{"formula": "orthorhombic RbCuPdF5 (rubidium copper palladium fluoride)", "sg": "Pnma", "xc": "r2SCAN meta-GGA", "E_above_hull [meV/atom]": 11, "energy of cohesion [eV atom⁻¹]": 3.66, "D_calc [g/cm3]": 4.82}